Simulation summary

At the r²SCAN level, orthorhombic InEu2SbO7 (Imma) shows an effective density of valence states at 300 K of 1e+20 per cm³, a distance to the next valence band of its spin of 0.07 eV and a distance to the valence top of the other spin of 0.20 eV.
According to r2SCAN+U, rhombohedral FeSb3P6O24 (R3) has an effective density of valence states at 300 K of 8.5e+20 per cm³, a distance to the next valence band of its spin of 0.00 eV and a distance to the valence top of the other spin of 0.01 eV.
According to r²SCAN, KNa2CuF6 (P21/c) has an effective density of valence states at 300 K of 1.1e+21 per cm³, a distance to the next valence band of its spin of 0.00 eV and a distance to the valence top of the other spin of 0.62 eV.
According to r2SCAN+U+rVV10, KNaMoBr6 (P-31c) has an effective density of valence states at 300 K of 1.4e+20 per cm³, a distance to the next valence band of its spin of 0.00 eV and a distance to the valence top of the other spin of 0.31 eV.
According to r2SCAN+U+rVV10, monoclinic VKCsCl6 (Cm) has an effective density of valence states at 300 K of 7.1e+19 per cm³, a distance to the next valence band of its spin of 0.45 eV and a distance to the valence top of the other spin of 0.48 eV.
According to r2SCAN+rVV10, orthorhombic NpAgRbS3 (Cmcm) has an effective density of valence states at 300 K of 2.8e+20 per cm³, a distance to the next valence band of its spin of 0.00 eV and a distance to the valence top of the other spin of 0.41 eV.
According to r2SCAN+U, orthorhombic FeF4 (P2_12_12_1) has an effective density of valence states at 300 K of 2.8e+19 per cm³, a distance to the next valence band of its spin of 0.39 eV and a distance to the valence top of the other spin of 0.36 eV.
At the r²SCAN level, monoclinic PuUK2N4 (P2/m) shows an effective density of valence states at 300 K of 1.9e+20 per cm³, a distance to the next valence band of its spin of 0.04 eV and a distance to the valence top of the other spin of 0.70 eV.
At the r2SCAN+U level, monoclinic FeSe2O6 (P2_1/c) shows an effective density of valence states at 300 K of 5.7e+19 per cm³, a distance to the next valence band of its spin of 0.27 eV and a distance to the valence top of the other spin of 0.47 eV.
At the r2SCAN+U level, Tutton salt Tl2Ni(SeO4)2·6H2O shows an effective density of valence states at 300 K of 1.5e+20 per cm³, a distance to the next valence band of its spin of 0.00 eV and a distance to the valence top of the other spin of 0.11 eV.
At the r2SCAN+U+rVV10 level, monoclinic K2Ni(CO3)2·4H2O (P2_1/c) shows an effective density of valence states at 300 K of 9.3e+20 per cm³, a distance to the next valence band of its spin of 0.00 eV and a distance to the valence top of the other spin of 0.41 eV.
At the r2SCAN+rVV10 level, triclinic TcHF6 (P-1) shows an effective density of valence states at 300 K of 4.2e+20 per cm³, a distance to the next valence band of its spin of 0.10 eV and a distance to the valence top of the other spin of 2.53 eV.
According to r2SCAN+rVV10, triclinic C26H30N2NiO4P2S4 (P-1) has an effective density of valence states at 300 K of 4.6e+20 per cm³, a distance to the next valence band of its spin of 0.34 eV and a distance to the valence top of the other spin of 0.56 eV.
According to r2SCAN+rVV10, triclinic C8H10FeO4 (P-1) has an effective density of valence states at 300 K of 1e+21 per cm³ and a distance to the next valence band of its spin of 0.91 eV.
At the r2SCAN+U+rVV10 level, monoclinic ScCoKCl6 (C2) shows an effective density of valence states at 300 K of 3.6e+20 per cm³, a distance to the next valence band of its spin of 0.01 eV and a distance to the valence top of the other spin of 0.06 eV.
According to r2SCAN+U, monoclinic MoBa3NaO6 (C2/c) has an effective density of valence states at 300 K of 5e+20 per cm³, a distance to the next valence band of its spin of 0.00 eV and a distance to the valence top of the other spin of 1.58 eV.